Computed values

Cu2HfS3 [P21/m] by r2SCAN meta-GGA (remark: doubtful) → electron effective mass 0.99 mₑ
ordered Li3As0.5Sb0.5 [P-6m2] by r2SCAN meta-GGA → electron effective mass 0.29 mₑ
SnSi2GeSe8 [C2] by GGA-PBEsol (remark: doubtful) → electron effective mass 0.60 mₑ
Ag2CdP2S6 [C2/c], two-dimensional (2D) nanosheet, 1 layer by HSE06+D3 → electron effective mass 0.22 mₑ
Cd6Te4SSe [Cm] by GGA-PBEsol → electron effective mass 0.06 mₑ
W2S3Te [C2/m], sheet, 3 layers by HISS → electron effective mass 0.50 mₑ
CdAl4SbAsP2Se [Pm] by GGA-PBEsol (remark: doubtful) → electron effective mass 0.34 mₑ
Ag6AsPO8 [R3] by mBJ → electron effective mass 0.49 mₑ